Computed values

Crystal & Space group & Theory & Free-carrier plasma energy without interband screening [eV] & Minimum unscreened ħω_p over polarizations [eV] & Lowest volume plasmon energy E_p [eV] & Quasi-static Q_LSPR (−ε_1/ε_2) at 633 nm & Absorptance averaged over the solar spectrum in the opaque limit [%] & Luminous transmittance T_lum for a 10 nm thin film [%] \\
\hline
CaAuZnAl2 & #44 & DFT (r2SCAN) & 6.32 & 5.87 & 11.71 & 0.48 & 33 & 29 \\
Pt2FeAl & P4/mmm & DFT (r2SCAN) & 4.72 & 4.66 & 17.32 & 0.22 & 37 & 20 \\